Computed values

Compound & Case & Method & Remark & Result \\
\hline
one H2O molecule on free-standing monolayer h-BN with a triangular 16-atom hole (ten B and six N) whose 12 rim atoms are replaced by O & defect relaxes to a structure with nonequivalent sides, one referred to as upper, at the TS for threading through & r2SCAN+rVV10 & - & largest harmonic wavenumber from the guest-only partial Hessian (sheet frozen) 3859 cm⁻¹; 2nd highest harmonic vibrational frequency of the guest (sheet fixed) 3764 cm⁻¹; 3rd highest harmonic wavenumber of the guest with the sheet frozen 1620 cm⁻¹; 4th highest harmonic wavenumber of the guest species (membrane atoms fixed) 451 cm⁻¹; 5th highest harmonic wavenumber of the guest species (membrane atoms fixed) 401 cm⁻¹; 6th highest harmonic wavenumber of the guest species (membrane atoms fixed) 320 cm⁻¹ \\
clean (101) face of anatase-phase TiO2 & etch step CF3I(g) → CF3 (on 1 O and 1 Ti) + I (on 1 Ti) (CF3I breaking its C-I bond), 1.16 nm² slab model & rev-vdW-DF2//r2SCAN+rVV10 & not checked against measurements & activation energy from the adsorbed state 2.06 eV; transition-state energy relative to the separated reactants 1.60 eV; energy barrier for the reverse reaction 2.69 eV; overall activation energy (maximum energy increase from any state to any subsequent state) 2.06 eV \\
Zr(N(CH3)2)2Cp adsorbed on Al-terminated D023-ZrAl3(110) & - & rev-vdW-DF2 & this method missed its lab check & reaction energy to form it from solid zirconium and gaseous CH4, NH3 and H2 5.12 eV \\
an extra He atom in amorphous TaN & in one cell, at the highest saddle of the easiest endless path, with nearby atoms N 1.92, Ta 1.93, N 1.94, Ta 2.02, Ta 2.05, N 2.13 Å away, without zero-point energy & r2SCAN & not checked against measurements; the chain of hops may not join up in DFT; for H in metallic glasses such barriers are mostly above the measured ones; a learned potential made the glass & Q_perm per atom, from He gas 4.44 eV; activation barrier for diffusion 3.88 eV \\